compound  symmetry  case  functional  work function φ [eV]  observed
B31 nickel monosilicide(001)  -  thickness t = 5.6 Å  GGA-PBE  4.34  NiSi (Pnma): work function = 4.82 eV
rutile VO2  P42/mnm  (100) surface, 6.9 Å film  GGA-PBE  5.79  VO2 (P21/c): work function = 4.81 eV
C₂SiTa(112̄0)  P6₃mc  thickness t = 8.0 Å  GGA-PBE  3.98  -
AsB₄N₂P(112̄0)  R3m  thickness t = 7.4 Å  GGA-PBE  4.61  -
ZrNbBSi  R3m  (11-20) surface, 6.8 Å film  WC  3.83  -
C40 tantalum disilicide(0001)  P6₄22  thickness t = 10.9 Å  GGA-PBE  4.17  TaSi2 (P6222): work function = 4.71 eV (298 K)
Pd  Fm-3m  (001) surface, 5.9 Å film  vdW-DF-cx  5.16  Pd (fcc, Fm-3m): work function = 5.12 eV
BiLu₂Pt₂Sb(112̄0)  R3m  thickness t = 4.6 Å  GGA-PBEsol  3.64  -